Simulation summary

PbB2O2F4 (space group P1) by r2SCAN → electronic dielectric constant 2.63, wavenumber of the lowest optical phonon at the Γ point 65 cm⁻¹, maximum zone-center phonon frequency with LO-TO splitting 1296 cm⁻¹, average frequency ω_avg of the polar lattice vibrations 98 cm⁻¹
PbO (space group P21/m) by r2SCAN → electronic dielectric constant 6.21
orthorhombic bismuth selenoiodide (space group Pnma, No. 62) by r2SCAN → electronic dielectric constant 8.34
monoclinic Na2TiO3 (space group C2/c, No. 15) by r2SCAN → electronic dielectric constant 3.12, minimum optical vibrational frequency -90 cm⁻¹, maximum zone-center phonon frequency with LO-TO splitting 877 cm⁻¹
Pd2TiTe2 (space group I-42d) by r2SCAN → electronic dielectric constant 18.71
orthorhombic Al(HF2)F2 (space group Cccm, No. 66) by r2SCAN → electronic dielectric constant 1.87, wavenumber of the lowest optical phonon at the Γ point -51 cm⁻¹, maximum zone-center phonon frequency with LO-TO splitting 1890 cm⁻¹
rhombohedral BiAlO3 (space group R3c, No. 161) by HSE06 → electronic dielectric constant 5.10, wavenumber of the lowest optical phonon at the Γ point 70 cm⁻¹, maximum zone-center phonon frequency with LO-TO splitting 755 cm⁻¹
rhombohedral CdHfF6 (space group R-3, No. 148) by r2SCAN → electronic dielectric constant 2.10, wavenumber of the lowest optical phonon at the Γ point 57 cm⁻¹, maximum zone-center phonon frequency with LO-TO splitting 651 cm⁻¹
K2MoO2S2 (space group C2/c) by r2SCAN → electronic dielectric constant 3.50
monoclinic Ti2O3(C2O4) (space group C2/m, No. 12) by r2SCAN → electronic dielectric constant 4.32
triclinic Lu2Zr3O9 (space group P1, No. 1) by r2SCAN → electronic dielectric constant 4.55, wavenumber of the lowest optical phonon at the Γ point 63 cm⁻¹, maximum zone-center phonon frequency with LO-TO splitting 805 cm⁻¹, average frequency ω_avg of the polar lattice vibrations 118 cm⁻¹
Li3TlCl6 (space group P-31c) by r2SCAN → electronic dielectric constant 3.35